First-principles data

Task: estimate the r²SCAN-L result for MgCdSnS3 (P3m1, No. 156) ((11-20) in-plane biaxial strain of +1%, no out-of-plane cell relaxation).
Answer: computed minimum direct band gap 1.508 eV

Task: estimate the LDA result for PtNO2F6 (Cmmm) (at 1 GPa).
Answer: computed energy band gap 0.00 eV

Task: estimate the r²SCAN result for RuRh3 (Cmmm, No. 65).
Answer: volume 13.7 Å3/atom

Task: estimate the HSE result for TaVPd10 (C2/m, No. 12).
Answer: computed energy band gap 0.00 eV

Q: What does HISS give for YFe2GeSi (I4mm, No. 107) (remark: doubtful: it relaxed to a cell whose proportions differ from the given one's by over 8%)?
A: The volume is 16.6 Å3/atom.

Task: estimate the optPBE-vdW result for Ba2Cu3AgO4 (C2/m) (+2% uniaxial strain along [010], other dimensions held).
Answer: computed minimum direct band gap 1.641 eV

Q: What does GGA-PBEsol give for AlBN2 (R3m) (+2% biaxial strain in the (0001) plane) (remark: without LO-TO splitting)?
A: The highest optical phonon frequency at Γ is 1018 cm⁻¹.

Q: What does MACE-MPA-0 (machine-learned potential) give for Ba3Ti2S6 (I4/mmm, No. 139) (remark: without LO-TO splitting)?
A: The highest optical phonon frequency at Γ is 318 cm⁻¹.

Q: What does GGA-PBEsol give for LiO8 (C2, No. 5) ((001) in-plane biaxial strain of -2.4%, no out-of-plane cell relaxation)?
A: The near-Fermi-level density of states (DOS, window half-width ≈ 0.2 eV) is 0.244 states/eV per atom, the E_strain is 3.684 meV/atom and the average in-plane normal stress (+ tensile, − compressive) is -2.690 GPa.

Task: estimate the GGA-PBEsol result for CsRbS2 (Imm2, No. 44).
Answer: bulk modulus B_0 15 GPa

Q: What does PBEsol+DMFT give for Hf2VMo2 (R-3m)?
A: The highest long-lived on-site d-electron moment in the paramagnetic (PM) phase is 0.405 Bohr magnetons, the instantaneous d-shell moment (maximum over sites) is 1.967 Bohr magnetons and the mass enhancement m*/m is 1.173.

Q: What does r²SCAN give for TiRuNiAl (F-43m, No. 216) (at the lattice parameters of TiFeNiAl)?
A: The net magnetic moment μ is 0.17 μB/atom.

Task: estimate the MS1 result for lithium hydrogen selenide (Cc, No. 9) (uniaxial strain ε = -1.6% along [001]) (remark: doubtful: the cells may differ in a second way, such as a distortion that only some of them made, so their differences needn't come from the stated change).
Answer: longitudinal stress in uniaxial tension (+) or compression (−) -0.406 GPa

Task: estimate the MACE-MPA-0 (machine-learned potential) result for NaScPb2O6 (R3, No. 146) (biaxially strained by +1% in the (10-10) plane).
Answer: E_strain 1.348 meV/atom and average in-plane normal stress (+ tensile, − compressive) 1.532 GPa

Q: What does mBEEF give for MoFe2InN (P4/mmm)?
A: The net magnetic moment μ is 0.81 μB/atom.

Task: estimate the GGA-PBEsol result for Zr3CuZn2 (P4mm).
Answer: volume 17.5 Å3/atom